## alpha-Al2O3 (space group R-3c, #167), O-site As, charge 0, spin 1/2, about C2 symmetry, nucleus: Al with 6 O at 1.86 to 1.97 Å, 4.72 Å from the atom with the most spin, mean of 2 alike
DD-PBE0 on HSE06 geometries results
²⁷Al C_Q: 1.93 MHz
local spin population from Voronoi analysis: 0.005 electrons

## AlN, complex formed by N-site O and a H interstitial, charge +1, spin 1/2, about Cs symmetry, nucleus: Al with 4 N at 1.88 to 1.90 Å, 3.96 Å from the atom with the most spin, mean of 2 alike
r2SCAN on HSE06 geometries results
remark: this charge is never the stable one; the sign means little, as η is near 1
²⁷Al C_Q: 1.95 MHz